Task: estimate the sX-LDA result for Al1 F1 N1 in C2/m (at the lattice parameters of InNF) (remark: doubtful: it relaxed to a cell whose proportions differ from the given one's by over 8%).
Answer: electron effective mass m* 0.56 m₀